Calculated properties

| formula | symmetry | system | method | remark | result |
|---|---|---|---|---|---|
| NbB2 | P6/mmm | Li migration by the vacancy mechanism, on Nb's site, paired with a vacancy of Nb | r²SCAN | - | Bader charge of Li in the lowest-energy configuration 0.88 e; μ(Li) in the lowest-energy state 0 μ_B; ground-state relaxation volume -7.3 Å^3; minimum Li-B distance in the ground state 2.41 Å; minimum Li-Nb distance in the ground state 3.09 Å |
| cubic indium(III) antimonide (InSb) | F-43m, cubic | Li interstitial at the (111) intrinsic stacking fault, charge state +1 | r²SCAN (VASP) | - | lithium Bader net charge at the most energetically favourable site within the fault 0.9 e; distance from Li to its nearest Sb neighbour at the most energetically favourable site in the fault 2.932 Å; Q_Bader(Li), far from the fault 0.9 e; shortest nearest-neighbour distance d(Li–Sb) at a site remote from the fault 2.871 Å |
| cubic trinickel silicide (Ni3Si) | Pm-3m, cubic | diffusion of interstitial lithium | r²SCAN | - | Bader atomic charge of lithium in the transition-state configuration 0.79 e; m_Li at the TS 0 μ_B; transition-state relaxation volume 16.3 Å^3; d_min(Li-Ni) at the TS 1.94 Å; d_min(Li-Si) at the TS 2.27 Å |
| Li on Ru's site in amorphous Ru50Zr50 | - | mean over sites | r²SCAN | a learned potential made the glass | Bader charge of Li 0.82 e; V_Bader(Li) 3.2 Å^3; magnetic moment per Li atom 0 μ_B; NN distance around Li 2.65 Å |
| SiC | P63mc | interstitial Li at the double Shockley stacking fault (6,2) on (0001), 4H polytype, Zhdanov numbers counted towards the Si face, charge +1 | r²SCAN (VASP) | - | Bader atomic charge of Li, minimum-energy site close to the fault's middle 0.8 e; d_min(Li-C) at the lowest-energy site near mid-fault 1.890 Å |